Computed values

GLLB-SC predicts that PbZnI4 [P3m1] has a hole mass (harmonic mean over directions) of 0.788 m_e.